Relaxed structures from a DFT study of S on Au's site at the 1/2⟨110⟩ 60° dislocation in Au (Fm-3m)

They can include metastable forms and reference structures, such as a clean host or a free molecule. Learned potentials proposed many of the starting structures, and made any amorphous part.

The defect in the dipole's cell (Au629S), relaxed in PBEsol with the first 417 atoms held:
630
Lattice="43.9403 0 -0.7218 1.2405 28.2963 0.7132 0 0 8.6613" pbc="T T T"
Au 20.598 1.246 -0.286
Au 22.343 3.484 -0.265
Au 42.462 10.467 -0.264
Au 44.093 12.923 -0.321
Au 34.266 5.583 -0.192
Au 24.117 5.735 -0.234
Au 30.933 7.942 -0.177
Au 25.957 8.037 -0.189
Au 40.888 8.031 -0.162
Au 37.557 10.347 -0.157
Au 39.202 12.779 -0.186
Au 41.219 1.049 -0.068
Au 39.33 5.637 -0.109
Au 35.922 7.942 -0.146
Au 32.637 10.303 -0.128
Au 27.719 10.375 -0.126
Au 42.842 3.41 -0.025
Au 24.541 12.894 -0.036
Au 21.354 15.452 0.074
Au 19.93 20.302 0.224
Au 3.418 10.666 0.269
Au 1.867 8.208 0.388
Au 1.799 15.387 0.369
Au 20.11 27.293 0.397
Au 0.494 5.775 0.713
Au 44.384 24.811 0.692
Au 2.457 1.239 0.805
Au 4.097 3.591 0.917
Au 7.662 1.351 1.085
Au 18.012 1.334 1.193
Au 12.848 1.4 1.218
Au 19.751 3.582 1.217
Au 26.666 5.664 1.198
Au 21.545 5.822 1.233
Au 5.761 5.899 1.224
Au 43.357 8.107 1.224
Au 40.011 10.398 1.245
Au 41.647 12.837 1.196
Au 43.294 15.285 1.17
Au 9.334 3.659 1.262
Au 14.542 3.7 1.284
Au 36.798 5.597 1.295
Au 16.305 5.97 1.303
Au 33.429 7.931 1.283
Au 28.44 7.978 1.257
Au 38.409 7.977 1.301
Au 23.492 8.119 1.263
Au 18.646 8.322 1.307
Au 30.175 10.324 1.317
Au 35.1 10.313 1.308
Au 25.274 10.454 1.323
Au 43.805 1.14 1.448
Au 40.27 3.332 1.357
Au 41.872 5.698 1.374
Au 11.007 5.981 1.366
Au 9.122 8.33 1.445
Au 13.89 8.419 1.369
Au 20.42 10.669 1.357
Au 15.572 10.831 1.417
Au 22.11 13.006 1.426
Au 10.721 10.801 1.496
Au 12.356 13.234 1.533
Au 17.24 13.196 1.471
Au 18.917 15.545 1.533
Au 4.005 22.616 1.545
Au 2.067 27.171 1.468
Au 5.866 10.718 1.619
Au 7.485 13.149 1.627
Au 9.132 15.587 1.625
Au 14.023 15.634 1.564
Au 20.619 17.889 1.6
Au 10.79 18.008 1.618
Au 15.715 18.008 1.606
Au 7.477 20.34 1.625
Au 12.456 20.394 1.639
Au 9.081 22.722 1.625
Au 5.604 24.982 1.56
Au 7.237 27.334 1.633
Au 4.296 8.295 1.67
Au 4.246 15.476 1.737
Au 5.88 17.917 1.686
Au 2.531 20.204 1.712
Au 17.445 20.357 1.665
Au 14.144 22.739 1.703
Au 19.211 22.674 1.725
Au 10.732 25.063 1.705
Au 0.971 10.565 1.813
Au 2.598 13.026 1.765
Au 0.98 17.745 1.847
Au 20.953 24.951 1.775
Au 15.841 25.058 1.786
Au 12.407 27.382 1.825
Au 17.54 27.356 1.858
Au 43.414 27.073 2.108
Au 1.488 3.501 2.22
Au 3.093 5.848 2.314
Au 5.052 1.319 2.366
Au 20.598 1.246 2.601
Au 10.262 1.38 2.627
Au 22.343 3.484 2.622
Au 6.723 3.623 2.591
Au 42.462 10.467 2.623
Au 44.093 12.923 2.566
Au 44.024 20.101 2.555
Au 15.429 1.388 2.66
Au 11.938 3.695 2.737
Au 17.148 3.66 2.698
Au 34.266 5.583 2.695
Au 24.117 5.735 2.653
Au 18.942 5.908 2.709
Au 30.933 7.942 2.711
Au 35.922 7.942 2.741
Au 25.957 8.037 2.698
Au 40.888 8.031 2.725
Au 21.054 8.219 2.725
Au 37.557 10.347 2.73
Au 39.202 12.779 2.701
Au 41.219 1.049 2.819
Au 39.33 5.637 2.779
Au 8.383 5.939 2.796
Au 13.651 5.997 2.784
Au 11.514 8.386 2.846
Au 16.263 8.397 2.781
Au 32.637 10.303 2.759
Au 27.719 10.375 2.761
Au 22.843 10.556 2.78
Au 17.998 10.77 2.828
Au 42.842 3.41 2.863
Au 13.146 10.839 2.897
Au 24.541 12.894 2.851
Au 19.678 13.114 2.891
Au 14.798 13.238 2.943
Au 1.439 22.538 2.922
Au 3.031 24.902 2.941
Au 6.713 8.3 2.967
Au 8.297 10.752 2.992
Au 9.92 13.196 3.019
Au 21.354 15.452 2.961
Au 11.576 15.624 3.033
Au 16.472 15.608 2.99
Au 18.173 17.963 3.049
Au 6.548 22.679 3.028
Au 4.653 27.264 2.984
Au 5.044 13.1 3.134
Au 6.69 15.538 3.118
Au 8.333 17.971 3.086
Au 13.252 18.023 3.052
Au 4.998 20.283 3.091
Au 19.93 20.302 3.111
Au 9.963 20.378 3.069
Au 14.952 20.387 3.098
Au 11.613 22.74 3.112
Au 8.168 25.039 3.072
Au 3.418 10.666 3.156
Au 3.428 17.845 3.199
Au 16.676 22.719 3.165
Au 18.393 25.019 3.232
Au 13.289 25.069 3.204
Au 9.827 27.364 3.191
Au 1.867 8.208 3.275
Au 1.799 15.387 3.256
Au 20.11 27.293 3.284
Au 14.975 27.384 3.3
Au 0.494 5.775 3.6
Au 44.384 24.811 3.579
Au 2.457 1.239 3.692
Au 4.097 3.591 3.804
Au 7.662 1.351 3.972
Au 18.012 1.334 4.08
Au 12.848 1.4 4.105
Au 19.751 3.582 4.104
Au 9.334 3.659 4.149
Au 26.666 5.664 4.085
Au 21.545 5.822 4.12
Au 5.761 5.899 4.111
Au 28.44 7.978 4.144
Au 43.357 8.107 4.111
Au 40.011 10.398 4.132
Au 41.647 12.837 4.083
Au 43.294 15.285 4.057
Au 40.27 3.332 4.244
Au 14.542 3.7 4.171
Au 36.798 5.597 4.182
Au 16.305 5.97 4.191
Au 33.429 7.931 4.17
Au 38.409 7.977 4.188
Au 23.492 8.119 4.15
Au 18.646 8.322 4.194
Au 30.175 10.324 4.204
Au 35.1 10.313 4.195
Au 25.274 10.454 4.21
Au 20.42 10.669 4.245
Au 43.805 1.14 4.335
Au 41.872 5.698 4.261
Au 11.007 5.981 4.253
Au 9.122 8.33 4.332
Au 13.89 8.419 4.257
Au 15.572 10.831 4.304
Au 22.11 13.006 4.313
Au 10.721 10.801 4.383
Au 12.356 13.234 4.42
Au 17.24 13.196 4.358
Au 18.917 15.545 4.42
Au 4.005 22.616 4.433
Au 5.604 24.982 4.447
Au 2.067 27.171 4.355
Au 5.866 10.718 4.506
Au 7.485 13.149 4.514
Au 9.132 15.587 4.512
Au 14.023 15.634 4.451
Au 20.619 17.889 4.487
Au 10.79 18.008 4.505
Au 15.715 18.008 4.493
Au 7.477 20.34 4.512
Au 12.456 20.394 4.526
Au 9.081 22.722 4.512
Au 7.237 27.334 4.52
Au 4.296 8.295 4.557
Au 4.246 15.476 4.624
Au 5.88 17.917 4.573
Au 2.531 20.204 4.599
Au 17.445 20.357 4.552
Au 14.144 22.739 4.59
Au 19.211 22.674 4.612
Au 10.732 25.063 4.592
Au 0.971 10.565 4.7
Au 2.598 13.026 4.652
Au 0.98 17.745 4.734
Au 20.953 24.951 4.662
Au 15.841 25.058 4.673
Au 12.407 27.382 4.712
Au 17.54 27.356 4.746
Au 43.414 27.073 4.996
Au 1.488 3.501 5.107
Au 3.093 5.848 5.201
Au 5.052 1.319 5.253
Au 44.024 20.101 5.442
Au 20.598 1.246 5.488
Au 10.262 1.38 5.514
Au 15.429 1.388 5.547
Au 22.343 3.484 5.51
Au 6.723 3.623 5.478
Au 24.117 5.735 5.54
Au 42.462 10.467 5.51
Au 44.093 12.923 5.453
Au 11.938 3.695 5.624
Au 17.148 3.66 5.586
Au 34.266 5.583 5.582
Au 18.942 5.908 5.596
Au 30.933 7.942 5.598
Au 35.922 7.942 5.628
Au 25.957 8.037 5.586
Au 40.888 8.031 5.612
Au 21.054 8.219 5.612
Au 32.637 10.303 5.647
Au 37.557 10.347 5.617
Au 27.719 10.375 5.648
Au 39.202 12.779 5.588
Au 41.219 1.049 5.706
Au 39.33 5.637 5.666
Au 8.383 5.94 5.683
Au 13.651 5.997 5.671
Au 11.514 8.386 5.733
Au 16.263 8.397 5.668
Au 22.843 10.556 5.667
Au 17.998 10.77 5.715
Au 24.541 12.894 5.738
Au 42.842 3.41 5.75
Au 13.145 10.839 5.784
Au 19.678 13.114 5.778
Au 14.798 13.238 5.83
Au 21.354 15.452 5.848
Au 1.439 22.538 5.809
Au 3.031 24.902 5.828
Au 6.713 8.3 5.855
Au 8.297 10.752 5.879
Au 9.92 13.196 5.906
Au 11.576 15.624 5.92
Au 16.472 15.608 5.877
Au 13.252 18.023 5.939
Au 18.173 17.963 5.936
Au 6.548 22.679 5.916
Au 4.653 27.264 5.871
Au 3.418 10.666 6.043
Au 5.044 13.1 6.021
Au 6.69 15.538 6.005
Au 8.333 17.971 5.973
Au 4.998 20.283 5.978
Au 19.93 20.302 5.998
Au 9.963 20.378 5.956
Au 14.952 20.387 5.985
Au 11.613 22.74 5.999
Au 8.168 25.039 5.959
Au 1.799 15.387 6.143
Au 3.428 17.845 6.086
Au 16.676 22.719 6.052
Au 18.393 25.019 6.119
Au 13.289 25.069 6.091
Au 9.827 27.364 6.078
Au 1.867 8.208 6.162
Au 20.11 27.293 6.171
Au 14.975 27.384 6.187
Au 0.494 5.775 6.487
Au 44.384 24.811 6.466
Au 2.457 1.239 6.579
Au 4.097 3.591 6.692
Au 7.662 1.351 6.859
Au 43.294 15.285 6.944
Au 18.012 1.334 6.968
Au 12.848 1.4 6.992
Au 19.751 3.582 6.991
Au 9.334 3.659 7.037
Au 26.666 5.664 6.973
Au 21.545 5.822 7.007
Au 5.761 5.899 6.998
Au 28.44 7.978 7.031
Au 23.492 8.119 7.038
Au 43.357 8.107 6.999
Au 40.011 10.398 7.019
Au 41.647 12.837 6.971
Au 40.27 3.332 7.131
Au 14.542 3.7 7.058
Au 36.798 5.597 7.069
Au 41.872 5.698 7.149
Au 11.007 5.981 7.14
Au 16.305 5.97 7.078
Au 33.429 7.931 7.057
Au 38.409 7.977 7.075
Au 18.646 8.322 7.081
Au 13.89 8.419 7.144
Au 30.175 10.324 7.091
Au 35.1 10.313 7.083
Au 25.274 10.454 7.098
Au 20.42 10.669 7.131
Au 43.805 1.14 7.223
Au 9.122 8.33 7.219
Au 15.572 10.831 7.191
Au 22.11 13.006 7.2
Au 17.24 13.196 7.245
Au 2.067 27.171 7.242
Au 10.721 10.801 7.27
Au 12.356 13.234 7.307
Au 18.917 15.545 7.307
Au 14.023 15.634 7.338
Au 4.005 22.616 7.32
Au 5.604 24.982 7.334
Au 4.296 8.295 7.444
Au 5.866 10.718 7.393
Au 7.485 13.149 7.402
Au 9.132 15.587 7.399
Au 20.619 17.889 7.374
Au 10.79 18.008 7.392
Au 15.715 18.008 7.38
Au 7.477 20.34 7.399
Au 12.456 20.394 7.413
Au 17.445 20.357 7.439
Au 9.081 22.722 7.399
Au 7.237 27.334 7.407
Au 2.598 13.026 7.539
Au 4.246 15.476 7.511
Au 5.88 17.917 7.461
Au 2.531 20.204 7.486
Au 14.144 22.739 7.477
Au 19.211 22.674 7.499
Au 20.953 24.951 7.549
Au 10.732 25.063 7.479
Au 0.971 10.565 7.586
Au 0.98 17.745 7.621
Au 15.841 25.058 7.56
Au 12.407 27.382 7.599
Au 17.54 27.356 7.633
Au 43.414 27.073 7.883
Au 1.488 3.502 7.994
Au 5.052 1.319 8.14
Au 3.093 5.848 8.088
Au 44.024 20.101 8.33
Au 10.262 1.38 8.401
Au 15.429 1.388 8.434
Au 6.723 3.623 8.365
Au 11.938 3.695 8.511
Au 17.148 3.66 8.472
Au 18.942 5.908 8.483
Au 21.054 8.219 8.499
Au 8.383 5.939 8.569
Au 13.651 5.997 8.558
Au 11.514 8.386 8.62
Au 16.263 8.397 8.555
Au 22.843 10.556 8.554
Au 17.998 10.77 8.602
Au 6.713 8.3 8.741
Au 13.146 10.839 8.671
Au 19.678 13.114 8.665
Au 14.798 13.238 8.717
Au 1.439 22.538 8.695
Au 3.031 24.902 8.715
Au 8.297 10.752 8.766
Au 9.92 13.196 8.793
Au 11.576 15.624 8.807
Au 16.472 15.608 8.764
Au 13.252 18.023 8.826
Au 18.173 17.963 8.823
Au 9.963 20.378 8.843
Au 6.548 22.679 8.802
Au 8.168 25.039 8.846
Au 4.653 27.264 8.757
Au 5.044 13.1 8.908
Au 6.69 15.538 8.892
Au 8.333 17.971 8.86
Au 4.998 20.283 8.865
Au 14.952 20.387 8.872
Au 11.613 22.74 8.886
Au 16.676 22.719 8.939
Au 3.428 17.845 8.973
Au 18.393 25.019 9.006
Au 13.289 25.069 8.977
Au 9.827 27.364 8.965
Au 14.975 27.384 9.074
Au 30.899 0.908 -0.354
Au 36.03 0.951 -0.251
Au 25.765 1.057 -0.349
Au 32.585 3.241 -0.266
Au 27.49 3.32 -0.3
Au 37.696 3.281 -0.15
Au 29.208 5.609 -0.236
Au 40.847 15.209 -0.199
Au 42.474 17.643 -0.22
Au 29.423 12.73 -0.064
Au 34.314 12.703 -0.104
Au 35.969 15.12 -0.086
Au 37.595 17.554 -0.059
Au 31.097 15.107 -0.014
Au 26.219 15.228 0.035
Au 32.751 17.517 0.033
Au 39.187 19.996 -0.039
Au 27.901 17.572 0.099
Au 23.056 17.786 0.144
Au 29.644 19.948 0.148
Au 34.387 19.958 0.087
Au 24.843 20.118 0.2
Au 26.839 22.427 0.222
Au 37.572 22.376 0.168
Au 34.101 24.596 0.22
Au 28.649 24.669 0.241
Au 21.745 22.6 0.272
S 32.288 22.929 0.299
Au 23.51 24.866 0.309
Au 30.422 26.921 0.281
Au 35.621 26.927 0.329
Au 25.26 27.112 0.335
Au 39.192 24.704 0.374
Au 42.782 22.466 0.591
Au 40.828 27.014 0.559
Au 33.453 0.918 1.121
Au 28.336 0.976 1.079
Au 23.183 1.152 1.122
Au 30.043 3.26 1.152
Au 35.135 3.255 1.224
Au 24.925 3.395 1.154
Au 31.737 5.582 1.225
Au 38.635 0.999 1.294
Au 36.758 12.731 1.306
Au 38.405 15.161 1.306
Au 40.028 17.586 1.315
Au 41.599 20.013 1.264
Au 31.869 12.699 1.362
Au 26.979 12.797 1.393
Au 33.532 15.103 1.397
Au 35.172 17.52 1.436
Au 28.658 15.146 1.456
Au 23.787 15.34 1.499
Au 30.33 17.517 1.51
Au 32.012 19.962 1.534
Au 36.78 19.972 1.489
Au 25.482 17.674 1.568
Au 27.258 20.021 1.623
Au 35.023 22.318 1.597
Au 22.397 20.214 1.66
Au 29.397 22.343 1.652
Au 24.287 22.515 1.696
Au 31.192 24.624 1.749
Au 36.614 24.671 1.726
Au 26.075 24.77 1.721
Au 33.01 26.863 1.723
Au 27.841 27.013 1.746
Au 40.152 22.411 1.751
Au 22.682 27.208 1.812
Au 38.232 26.985 1.875
Au 41.784 24.735 1.998
Au 30.9 0.919 2.529
Au 25.768 1.058 2.537
Au 36.035 0.954 2.637
Au 32.587 3.244 2.621
Au 27.494 3.317 2.59
Au 37.699 3.282 2.737
Au 29.208 5.61 2.651
Au 40.847 15.209 2.688
Au 42.474 17.643 2.666
Au 29.423 12.729 2.822
Au 34.314 12.699 2.78
Au 35.968 15.124 2.802
Au 37.594 17.556 2.829
Au 31.096 15.103 2.872
Au 26.22 15.229 2.923
Au 32.751 17.499 2.92
Au 39.181 19.996 2.851
Au 27.905 17.572 2.986
Au 23.056 17.785 3.031
Au 29.656 19.941 3.034
Au 34.37 19.948 2.961
Au 32.213 22.315 3.03
Au 24.843 20.119 3.088
Au 26.844 22.428 3.126
Au 37.563 22.37 3.072
Au 33.951 24.613 3.112
Au 28.643 24.68 3.15
Au 21.744 22.6 3.158
Au 23.51 24.866 3.197
Au 30.421 26.933 3.175
Au 35.61 26.928 3.219
Au 25.261 27.114 3.22
Au 39.179 24.701 3.263
Au 40.82 27.012 3.447
Au 42.783 22.465 3.477
Au 33.459 0.923 4.009
Au 28.346 0.962 3.969
Au 23.185 1.153 4.009
Au 30.044 3.261 4.042
Au 24.926 3.394 4.041
Au 35.136 3.255 4.113
Au 31.737 5.582 4.113
Au 38.625 0.991 4.18
Au 31.868 12.698 4.249
Au 36.758 12.728 4.191
Au 38.404 15.163 4.193
Au 40.027 17.586 4.203
Au 41.598 20.012 4.15
Au 26.978 12.794 4.279
Au 28.655 15.141 4.344
Au 33.536 15.089 4.281
Au 35.169 17.534 4.326
Au 23.786 15.338 4.387
Au 30.326 17.504 4.4
Au 32.017 19.901 4.449
Au 36.76 19.985 4.38
Au 25.482 17.672 4.455
Au 27.265 20.017 4.507
Au 22.397 20.215 4.547
Au 34.892 22.341 4.457
Au 29.523 22.373 4.523
Au 40.158 22.41 4.635
Au 24.283 22.516 4.583
Au 31.318 24.616 4.566
Au 36.562 24.652 4.595
Au 26.079 24.777 4.609
Au 33.018 26.902 4.621
Au 27.837 27.022 4.638
Au 22.683 27.208 4.699
Au 38.206 26.968 4.762
Au 41.784 24.735 4.882
Au 30.9 0.911 5.424
Au 25.766 1.058 5.427
Au 36.03 0.949 5.527
Au 32.585 3.241 5.508
Au 27.494 3.315 5.471
Au 29.207 5.611 5.54
Au 37.697 3.281 5.624
Au 40.848 15.209 5.575
Au 42.474 17.642 5.554
Au 29.422 12.728 5.71
Au 34.314 12.699 5.671
Au 35.968 15.121 5.683
Au 37.593 17.558 5.716
Au 39.18 19.995 5.733
Au 31.095 15.098 5.762
Au 26.22 15.23 5.81
Au 32.751 17.488 5.808
Au 27.906 17.573 5.874
Au 23.056 17.785 5.918
Au 29.656 19.944 5.922
Au 34.369 19.948 5.879
Au 32.223 22.313 5.906
Au 37.569 22.372 5.933
Au 24.842 20.12 5.973
Au 26.848 22.429 5.988
Au 21.745 22.6 6.047
Au 33.94 24.6 5.99
Au 28.654 24.677 6.014
Au 39.191 24.702 6.145
Au 23.51 24.866 6.082
Au 30.428 26.917 6.068
Au 35.599 26.921 6.108
Au 25.26 27.114 6.11
Au 40.825 27.014 6.331
Au 42.783 22.465 6.365
Au 33.448 0.915 6.896
Au 28.337 0.974 6.856
Au 23.183 1.152 6.897
Au 30.045 3.257 6.927
Au 24.925 3.395 6.929
Au 35.132 3.254 6.999
Au 31.737 5.581 6.999
Au 41.598 20.011 7.036
Au 38.633 0.999 7.067
Au 31.869 12.697 7.137
Au 36.758 12.731 7.079
Au 38.405 15.161 7.08
Au 40.027 17.586 7.088
Au 26.979 12.795 7.167
Au 28.656 15.145 7.231
Au 33.533 15.097 7.173
Au 35.173 17.515 7.21
Au 23.787 15.34 7.274
Au 30.329 17.516 7.29
Au 25.482 17.676 7.341
Au 36.778 19.978 7.265
Au 34.992 22.324 7.317
Au 27.259 20.022 7.39
Au 32.011 19.965 7.36
Au 22.397 20.214 7.434
Au 29.429 22.341 7.395
Au 31.235 24.568 7.395
Au 40.157 22.411 7.524
Au 24.288 22.514 7.47
Au 36.617 24.665 7.462
Au 26.075 24.772 7.493
Au 33.004 26.85 7.515
Au 27.842 27.013 7.524
Au 38.232 26.982 7.647
Au 22.682 27.208 7.586
Au 41.789 24.735 7.771
